Simulation summary

Ru(acac)3* ⟶ Ru(CH₃C(O)CHC(CH₂)O)(acac)2* + H* over Ru(0001) at a precoverage of 13.2 Al nm⁻², 1.59 nm² cell, acac: acetylacetonate by harmonic transition-state theory on r2SCAN+rVV10//rev-vdW-DF2 (remark: the same calculation in rev-vdW-DF2 missed its lab check on clean surfaces' barriers; the surface itself rearranges; the search may have missed a lower arrangement of the layer; may be too fast, as any rise to the separated fragments isn't counted) -> log10 of the forward rate constant in s⁻¹ at 200 °C 7.5, log10 of the forward rate constant in s⁻¹ at 300 °C 8.5, log10 of the forward rate constant in s⁻¹ at 400 °C 9.1, log10 of the reaction probability per incident gas molecule at 300 °C 0.0
reaction MoO2(acac)2* → MoO2(acac)* + acac* on Mo(321) precovered with 1.2 acac per nm², 1.67 nm² cell, acac: acetylacetonate by harmonic transition-state theory on r2SCAN+rVV10//rev-vdW-DF2 (remark: the same calculation in rev-vdW-DF2 missed its lab check on clean surfaces' barriers; the barrier may be far too high, as the path may not begin at the reactant's lowest pose; DFT didn't follow the whole path; may be too fast, as any rise to the separated fragments isn't counted) -> log10 of the forward rate constant in s⁻¹ at 200 °C 1.5, log10 of the forward rate constant in s⁻¹ at 300 °C 3.5, log10 of the forward rate constant in s⁻¹ at 400 °C 4.8, log10 of the probability of reaction per impinging gas molecule at 300 °C, provided the layer does not block it 0.0
ALD surface step H₂O₂* + Cl* → OOH* + HCl* on Rh(111) with 6.0 nm⁻² of preadsorbed Cl, 1.01 nm² cell by harmonic transition-state theory on r2SCAN+rVV10//rev-vdW-DF2 (remark: the same calculation in rev-vdW-DF2 missed its lab check on clean surfaces' barriers; an adsorbed state may be short-lived; only an estimate, as no saddle converged; the slab's lower magnetic state isn't used) -> lg(k_f/s⁻¹) at 200 °C, site-normalised, unit coverages 2.1, lg(k_f/s⁻¹) at 300 °C, site-normalised, unit coverages 3.9, lg(k_f/s⁻¹) at 400 °C, site-normalised, unit coverages 5.0, log10 k_b (s⁻¹ per site, unit coverages) at 300 °C 13.0
elementary step Ir(cyclo[CCH₂CH₂CHCHCH₂CH₂CH])(MeCp)(ads) → Ir(MeCp)(ads) + cyclo[CCH₂CH₂CHCHCH₂CH₂CH](ads) on Ir(100) by harmonic transition-state theory on r2SCAN+rVV10//rev-vdW-DF2 (remark: the same calculation in rev-vdW-DF2 missed its lab check on barriers; an adsorbate's ring lies on the surface, and has nearly left its metal; a much lower path may exist; no saddle, and the path may rise further) -> log10 of the forward rate constant in s⁻¹ at 200 °C 2.5, log10 of the forward rate constant in s⁻¹ at 300 °C 4.5, log10 of the forward rate constant in s⁻¹ at 400 °C 5.9